DFT results

- ordered PbS0.75Se0.25 in P-1, triclinic, point defect Li_i^0, periodic cell with 32 atoms: HSE06 theoretical max. energy gap near EF 0.816 eV, theoretical highest occupied to lowest unoccupied eigenvalue gap 0.000 eV
- Nb5Mo4Ru in P4/mmm, tetragonal: PBEsol stiffness matrix element C33 414.6 GPa, stiffness matrix element C44 70.86 GPa, Voigt-Reuss-Hill Poisson ratio ν_VRH 0.331, polycrystalline longitudinal elastic wave velocity vl 6.042 km/s, transverse elastic wave velocity in the polycrystal 3.036 km/s, elastic Debye temperature θD 400.9 K
- RuIr in I41/amd, tetragonal, (110) slab, slab thickness = 5.4 Å: PET-MAD-S 1.6 (machine-learned potential) surface energy γ 3.24 J/m2
- Mg12PSe11 in R3m, rhombohedral: PBEsol theoretical max. energy gap near EF 2.043 eV, theoretical highest occupied to lowest unoccupied eigenvalue gap 0.000 eV